Simulation summary

Ba3Sr4In in P4/mmm / DFT (r2SCAN) / shortest Sr–In bond length 3.53 Å / smallest strontium–strontium separation d_min 3.97 Å / smallest barium–barium separation d_min 4.13 Å